DFT results

A surface Ta atom (bonded to 5 N, and to P of the adsorbate; 0.6 Å below the adsorbate-free surface's top heavy atom) beside intact adsorbed PH3 on uncovered, distorted (100) face of TaN in its cubic phase (adsorption density 0.65 nm⁻²) was studied in r2SCAN ΔSCF on r2SCAN+rVV10 geometries (remark: its lab check passed, but had no case like this; the thin slab distorts; the surface is metastable, as it has a lower form; the slab is probably too thin, so it may be 0.4 eV off; its calibration, in a metal, may not carry over), where its Ta 4f7/2 core-level binding energy (CLBE, Fermi-level reference, aligned to one measured peak) equals 23.80 eV.